| formula | system | functional | remark | log10 θ_mol,eq (fractional, non-reactive) at 250 °C |
|---|---|---|---|---|
| amorphous SiO2 with 4.1 × 10¹⁴ F atoms/cm² | (cyclopentadienyl)tris(dimethylamido)hafnium adsorbed, 1.45 nm² cell, gas at 10 Pa | transition-state theory on optB88-vdW//r²SCAN+rVV10 | not checked against measurements; one patch of a glass that a learned potential made; the slab has a lower form | -9.8 |
| β-Si3N4(0001) with 6.0 OH and 6.0 NH per nm², carrying the product of O-H* + MoCl5 → O-MoCl4* + HCl | H2 adsorbed, 1.50 nm² cell, gas at 10 Pa | transition-state theory on optB88-vdW//r²SCAN+rVV10 | not checked against measurements; the precursor's own reaction is doubtful; the slab has a lower form | -6.9 |
| bare (110) face of tungsten | Mo(CO)6 adsorbed on a full inhibitor layer of butanal (bound by butanal → C4H7O* + ½ H2; 4.0 per nm²), less one molecule per cell,, 1.48 nm² cell, gas at 10 Pa | transition-state theory on rev-vdW-DF2//r²SCAN+rVV10 | not checked against measurements; with estimated vibrations | -9.7 |